Compound & System & Functional & Remark & Arrhenius activation energy of the reaction from the adsorbed state at 250 °C [eV] & log k (base 10, k in s⁻¹) for the surface reaction from the adsorbed state at 250 °C & log10 of the reverse rate constant in s⁻¹ at 250 °C & log10 γ (γ = reaction probability per collision) at 250 °C \\
\hline
bare Ru(0001) slab & reaction Ru(PhEt)(Et-chd) → Ru(PhEt)* + Et-chd* (Ru(PhEt)(Et-chd) = (1-ethyl-1,4-cyclohexadiene)(ethylbenzene)ruthenium) at a full inhibitor layer of pyridine (bound by pyridine → pyridine*; 2.5 per nm²), less one molecule per cell,, 1.57 nm² cell, gas at 10 Pa & transition-state theory on rev-vdW-DF2//r2SCAN+rVV10 & not checked against measurements; from a constrained structure, not a true saddle; the top may be a constrained point on the way into the layer; with estimated vibrations & 0.62 & 7.1 & -1.5 & 0.0 \\
a-SiO$_{2}$ (4.1 OH/nm²) & reaction [CHO2]* + Mo(CO)6 → [CHO2]Mo(CO)5* + CO at a full inhibitor layer of HCOOH (bound by HCOOH + OH* → CHO2* + H2O; 4.1 per nm²), 1.45 nm² cell, gas at 10 Pa & transition-state theory on HSE06-D3(BJ)//r2SCAN+rVV10 & not checked against measurements; from a constrained structure, not a true saddle; one patch of a glass that a learned potential made; the slab has a lower form; with estimated vibrations & 1.43 & -0.9 & 7.2 & -12.6 \\